Simulation summary

Crystal; Space group; Theory; Bulk modulus [GPa]; observed
Tl2HSBr; P21/m; PBEsol; 18; -
Mg2Zn2SnSiO8; C2/m; SevenNet-0 (machine-learned potential); 149; -
HfTi4N5; I4/mmm; PBEsol; 289; -
CoPd4Al5; P4/mmm; MACE-MPA-0 (machine-learned potential); 160; -
BaSr2Mg2In2; R-3m; PET-MAD-S 1.6 (machine-learned potential); 23; -
Pt3B2; R-3c; r²SCAN; 257; -
Pt3Au; Pm-3m; EAM (force field); 173; -
LaAuS2; C2/m; PBEsol; 40; -
V2AlN; P63/mmc; PET-OMat-S (machine-learned potential); 163; -
PdAuSnSb; P3m1; PBEsol; 106; -
Co4Pt3Pd2Ni; P4/mmm; PBEsol; 235; -
Sc5ZrRh4; P4/mmm; PBEsol; 123; -
La6AgGa; I4/mmm; PBEsol; 37; -
V3Rh2; I4/mmm; PET-MAD-S 1.6 (machine-learned potential); 190; -
NaBaSrO6I; F-43m; PBEsol; 88; -
Ca3Mg6SbP2As3; P31m; PET-OMAD-S+D3(BJ) (machine-learned potential); 55; -
cubic CaSiO3 perovskite; Pm-3m; PBEsol; 231; bulk modulus 232 GPa (perovskite, 298 K, isothermal)
NaCrF6; Fm-3m; PBEsol; 21; -
Zr8Al3In; Imm2; PBEsol; 110; -
Nb8In; I4/mmm; PBEsol; 170; -
FeNi3B2; C2; PBEsol; 270; -
Sc4CP2; Pbam; MACE-MPA-0 (machine-learned potential); 99; -
Sc4Co2Cu; R-3m; MACE-MPA-0 (machine-learned potential); 82; -
CaIn2Ge2; P-3m1; PBEsol; 50; -